Calculated properties

Formula; Functional; Remark; Result
amorphous Ta50Bi25Ti25 oxide; r2SCAN+rVV10; a learned potential made the glass; "density 7.318 g/cm^3; Young's modulus E 85.2 GPa; ⟨CN_cation⟩ 5.80; mean nearest-neighbour bond distance 2.063 Å; per-atom formation energy -2.77 eV/atom"
Ge28Se50Te22 glass; DFT (r2SCAN); a learned potential made the glass; DC dielectric constant 11.7
Ge5Te52S43 glass; r2SCAN with HSE06's shift; a learned potential made the glass; real part of the refractive index at 1550 nm 3.904
Ge50As13Sn6S31 glass; r2SCAN with HSE06's shift; a learned potential made the glass; real part of the refractive index at 1550 nm 4.169
amorphous Ge37Te63; r2SCAN with HSE06's shift; "a learned potential made the glass; this method failed a lab check: Tauc gap, between like materials"; calculated Tauc gap 0.468 eV
89.5TiO2–10.5Bi2O3 glass (mol%); r2SCAN+rVV10; a learned potential made the glass; "density 5.085 g/cm^3; Young's modulus E 116 GPa; ⟨CN_cation⟩ 5.77; mean nearest-neighbour bond distance 2.022 Å; per-atom formation energy -3.00 eV/atom"
amorphous B42C34N24 at 2.970 g/cm³; DFT (r2SCAN); a learned potential made the glass; DC dielectric constant 10.1
66.7SiO2–17.3K2O–16P2O5 glass (mol%); DFT (r2SCAN); a learned potential made the glass; DC dielectric constant 4.76